{"compound": "otherwise adsorbate-free Ge(001)-(2×1)", "system": "reaction AsH2* → AsH* + H* (decomposition of an adsorbed fragment; the group's H moves to a surface Ge atom that is three or more bonds from its site, and its As atom bonds to a surface Ge atom that is two bonds from its site) at the two atoms of one dimer (Ge-AsH2 and Ge-H), 2.56 nm² slab cell", "method": "rev-vdW-DF2//r²SCAN+rVV10", "remark": "r2SCAN+rVV10 missed its lab check on barriers; a lower path may exist; other bonds change too; the saddle covers only part of the step", "activation barrier [eV]": 1.71}
{"compound": "lateral Pd diffusion within the coincidence-lattice interface of Rh(111) on Ti-terminated TiN(111)", "system": "surface cell ratio 16:13, misorientation 13.9°, ε1 = -0.4% and ε2 = -0.4% in TiN", "method": "DFT (r2SCAN)", "remark": "this method missed its lab check; an idealized interface", "energy of Pd in the substitutional position above its ground-state configuration there [eV]": 0.00}
{"compound": "α-cristobalite SiO2(101) with 4.9 single silanols per nm²", "system": "gain peak (mostly the antisymmetric deformation of CH3 bonded to N) in the infrared difference spectrum (after less before, reacting groups only, field normal to the surface, 20 cm-1 line width) of the step Zr-O-H* + Hf(NMe2)4 → Zr-O-Hf(NMe2)3* + HNMe2 (earlier: ZrCl4 binds at O-H and loses Cl as HCl, then H2O replaces the grafted group's Cl with OH, releasing HCl (three times)), 1.6 nm² cell", "method": "r²SCAN+rVV10", "remark": "not checked against measurements; the product may have lower forms", "IR band strength gained per cell, quoted for a single line with the same peak height [km/mol]": 15}
{"compound": "surface reaction Si3H8* → SiH3SiH2SiH2* + H* over PtSi(011), Si-terminated, axes b < a < c, with a preadsorbed Si density of 15.8 per nm²", "system": "simulation cell of 1.58 nm² in the surface plane", "method": "harmonic transition-state theory on optB88-vdW//rev-vdW-DF2", "remark": "the same calculation in rev-vdW-DF2 missed its lab check on clean surfaces' barriers; the search may have missed a lower arrangement of the layer", "log10 k_f(200 °C) in s⁻¹": 3.7, "log10 k_f(300 °C) in s⁻¹": 5.1, "log10 k_f(400 °C) in s⁻¹": 6.1, "log10 γ at 300 °C, γ = reaction probability per gas-surface collision": -5.8}